ordered Sb2Se0.5Te2.5 (P2/m, No. 10), 2D slab, layer count 3 | r2SCAN+D3(BJ) | mh* (harmonic average over directions) 0.939 m0
Be3CdSSe3 (R3m, No. 160), Cd_S^{×} defect, supercell of 32 atoms | PBE0@PBE | calculated widest gap in the density of states around EF 2.010 eV | calculated energy of the lowest unoccupied state relative to the highest occupied state 1.556 eV | highest spin moment of any atom 0.129 μB
rhombohedral S2W, 2D slab, 1L nanosheet | rev-vdW-DF2 | CBM depth below vacuum 3.96 eV
Ba3GaN3, (0001) slab, roughly 8 angstroms thick, using the ordered phase's crystallographic axes, outermost gallium atoms replaced by aluminum | HSE06 | calculated electronic band gap 1.41 eV
rock-salt BrRb (1 1 0), film thickness 19.4 Å | r2SCAN | IP 5.75 eV
CuGaS2 (Cm), under -1% of biaxial strain in the (10-10) plane | PBE | lattice parameter along the a axis 6.645 angstrom | cell parameter along the b axis 3.762 angstrom | lattice parameter c 6.166 angstrom
Fe2CoAl (P4/mmm) | PBEsol | D(E) averaged from about 0.2 eV below to about 0.2 eV above EF 0.938 states/eV per atom | mean Fermi velocity ⟨vF⟩ 2.415 10⁵ m/s | spin polarization near the Fermi level -60.17 % | highest spin moment of any atom 1.942 μB
Na3SbSeS3 (R3m), Sn substituting for Sb, 1 in 4 | r2SCAN | calculated widest gap in the density of states around EF 2.075 eV | calculated energy of the lowest unoccupied state relative to the highest occupied state 0.000 eV
Ca4BiSbO (Cmcm) | SevenNet-0 (machine-learned potential) | aggregate shear-wave velocity VS 2.109 km s⁻¹ | elastic Debye temperature θD 234.9 K
MgO6Zn5 (P3m1, No. 156) | PBE | lattice parameter along the a axis 3.291 angstrom | lattice parameter c 15.83 angstrom
PtS3Se3Sn2, S_Sn^{×} defect (next to 3 S and 3 Se) in a sheet, 27-atom supercell, referenced to the pure elements | MACE-MPA-0 (machine-learned potential) | E_f 2.52 eV
ordered Al0.5Ga0.5As (0 1 0) (Cm, No. 8), film thickness 4.0 Å | MACE-MPA-0 (machine-learned potential) | surface energy σ 0.56 J m⁻²